With DFT-r2SCAN, we obtain for Na2Ga2Se3Te [C2] a lowest optical phonon at the zone centre (negative if imaginary) of 50.06 cm⁻¹.

Calculations on RuRh3 [Cmmm] with DFT-PBEsol yield a lowest optical phonon at the zone centre (negative if imaginary) of 129.2 cm⁻¹, an electron-phonon coupling constant λ of 0.443 and an electrons' mean free path at 300 K of 6.440 nm.